GeSi7 (space group P-43m); r2SCAN; aa component of the lattice thermal conductivity tensor at 300 K (BTE with r2SCAN force constants): 68.61 W/m-K; κ_lat,b (300 K, BTE, r2SCAN): 68.61 W/m-K; c-axis phonon thermal conductivity κph at T = 300 K (Boltzmann transport equation, r²SCAN meta-GGA): 68.61 W/m-K; phonon mean free path at which the normalized cumulative κL reaches 0.5 (BTE with r2SCAN, T = 300 K): 334.4 nm; Tr(κL)/3 of the isotopically pure material at 300 K (BTE, r2SCAN functional): 76.44 W/m-K; four-phonon scattering rate of heat-carrying phonons normalized to their total rate at 300 K (Boltzmann equation, r2SCAN functional): 5.0 %